Task: estimate the HSE06 result for Cs2CaNiF6 [#225].
Answer: calculated least direct gap 6.58 eV

Task: estimate the HSE06 result for LiCuAl2Se4 [#7].
Answer: calculated least direct gap 3.10 eV

Task: estimate the HSE06 result for tellurium dibromide [#14].
Answer: calculated least direct gap 1.77 eV

Task: estimate the r2SCAN result for Zr2P [I4/mcm].
Answer: energy of formation -1.14 eV per atom

Task: estimate the r2SCAN+rVV10 result for Cs2AgCuBr6 [#139].
Answer: volume 29.8 Å³ per atom

Task: estimate the r2SCAN+U result for K5Lu6VO13 [P-6m2].
Answer: energy of formation -3.10 eV per atom

Task: estimate the r2SCAN+U result for CoPd2O4 [Imma].
Answer: energy of formation -0.72 eV per atom

Q: What does r2SCAN give for BaCu2Sb2 [I4/mmm]?
A: The volume is 23.8 Å³ per atom.

Task: estimate the r2SCAN result for RhRuTcO6 [#102].
Answer: density 6.91 g/cm³, energy above competing phases -11 meV/atom, cohesive energy 5.20 eV/atom and states at Fermi level 0.32 per eV per atom

Q: What does r2SCAN+rVV10 give for K5Ti3O8 [P-1]?
A: The net moment is 0.00 μB per atom.

Q: What does LDA give for Th3Fe [#62]?
A: The volume is 24.7 Å³ per atom.

Task: estimate the r2SCAN+rVV10 result for K2PtAs2 [#65].
Answer: density 5.19 g/cm³, cohesive energy 3.34 eV/atom and states at Fermi level 0.603 per eV per atom

Q: What does r2SCAN give for La2MgRu3 [#194] (spin-restricted)?
A: The energy of formation is -0.08 eV per atom.

Q: What does HSE06 give for Rb5AuSn4 [P-1]?
A: The calculated least direct gap is 0.96 eV.

Q: What does PBE0 give for thallium hexafluoroaluminate [#12]?
A: The volume is 18.0 Å³ per atom.

Task: estimate the r2SCAN result for lithium sulfide [#62].
Answer: density 1.77 g/cm³, energy above competing phases 60 meV/atom and cohesive energy 3.49 eV/atom
In experiments on Li2S (Fm-3m), the density is 1.66 g/cm³ (given as specific gravity) and the cohesive energy is 247.9 kcal/mol (experimental atomization energy per formula unit).

Q: What does r2SCAN+U give for Ca3Fe3O8 [#8]?
A: The energy of formation is -2.34 eV per atom.

Task: estimate the HSE06 result for LuAcCl6 [P3].
Answer: calculated least direct gap 6.34 eV

Task: estimate the r2SCAN result for CsTlPbBr6 [#216].
Answer: energy of formation -1.03 eV per atom

Task: estimate the r2SCAN result for LiCdGe [#187].
Answer: energy of formation -0.21 eV per atom

Q: What does r2SCAN give for Sr3V2H2O5 [#71]?
A: The density is 5.04 g/cm³, the energy above competing phases is -2 meV/atom and the cohesive energy is 5.21 eV/atom.

Task: estimate the PBE result for cubic rhenium trioxide.
Answer: shear modulus 129 GPa and Young's modulus 329 GPa
In the lab, it shows a shear modulus of 125.76 GPa (cubic, 293 K, Hill average from single-crystal elastic constants, resonance).

Task: estimate the r2SCAN+U result for FrMnF3 [#194].
Answer: calculated least direct gap 4.31 eV

Task: estimate the r2SCAN+rVV10 result for α-quartz SiO2 [P3221].
Answer: density 2.71 g/cm³ and cohesive energy 6.56 eV/atom
Measurements on SiO2 (P3221) find a density of 2.648 g/cm³ (quartz, single crystal, 298 K) and a cohesive energy of 1851 kJ/mol, or 6.395 eV per atom (quartz, 0 K).

Q: What does r2SCANh give for YCuOS [#129]?
A: The calculated band gap is 2.67 eV.

Task: estimate the PBE result for KMn2F6 [Fd-3m].
Answer: net moment 1.00 μB per atom

Q: What does r2SCAN+rVV10 give for Na3LaSb2 [#164]?
A: The energy of formation is -0.84 eV per atom.

Q: What does PBE+U give for Ca4FeO5 [#12]?
A: The calculated least direct gap is 3.03 eV.

Task: estimate the r2SCAN result for ScTiGe [#129].
Answer: net moment 0.18 μB per atom

Task: estimate the r2SCAN result for Li2Fe3Ni9AlP6 [#174].
Answer: volume 11.8 Å³ per atom

Task: estimate the r2SCAN result for Ag7ZrF15 [Cm].
Answer: net moment 0.00 μB per atom

Task: estimate the PBE result for berlinite aluminum phosphate.
Answer: energy of formation -2.62 eV per atom
As measured, AlPO4 (P3221) has a formation enthalpy of -1733.9 kJ/mol (berlinite, single crystal, 298 K).